## the aqueous oxidation of the Si-H bond of SiH(SiH3)2-H (a cluster model of silicon) by H2O2 with HF, 3 further explicit waters, etchant at 1 mol/L, its parts already together, one-step oxidation
PBE0-D3(BJ)/SMD//B3LYP-D4 results
remark: this method missed its lab check; B3LYP-D4 and ωB97M-V disagree, so the saddle may be misplaced
Δ‡G at 25 °C (greatest increase from the reactants or any preceding local minimum): 135.3 kJ mol⁻¹
log10 of the reaction rate per bond in 1/s from the Eyring equation at 25 °C with the preassociated etchant complex at 1 M: -10.9

## 4H-SiC (P63mc) at a substitutional Al doping level of 7.6×10²⁰/cm³ (1.56% of Si lattice sites), periodic array of neutral dopants, site beside 4 C (hexagonal), at the undoped r2SCAN lattice, site symmetry 3m, no spin-orbit coupling
LAK on r²SCAN geometries results
remark: the same calculation in HSE06 missed its lab check; another form is close in energy, and other methods may prefer it
optical hole mass with E_F shifted rigidly in the undoped host bands to give the same hole count: 1.09 m0
unscreened intraband plasma energy ħω_p of the dopant-free host with the Fermi level rigidly shifted to the same hole density: 0.978 eV

## bare Ru(0001), C atom (in C14H17Ru; bonded to H, 2 C and Ru; one of 5 alike) of the adsorbed product of the step Ru(EtCp)2 → C14H17Ru* + H* (Ru(EtCp)2 dissociates at a C-H bond of an ethyl's CH3), coverage 0.99 per nm²
r²SCAN+rVV10 results
remark: the product may have lower forms
length of the C–H bond: 1.08 angstrom
bond distance R(C–C): 1.43 angstrom
length of the C–Ru bond: 2.17 angstrom
height z (z = 0 at the top heavy atom of the adsorbate-free surface): 6.0 angstrom

## the third transition state in the aqueous cleavage of the Si-O bond of Si(OH)3-OSi(OH)3 (a cluster model of SiO2) by H3PO4, 3 further explicit waters, etchant at 1 mol/L, associative path; at this point: Si-O breaks
ωB97M-V/SMD//B3LYP-D4 results
Wiberg bond index of the Si–O bond to the leaving group: 0.24
IAO atomic charge at the Si centre: 1.91 e
IAO atomic charge on the departing O atom: -0.88 e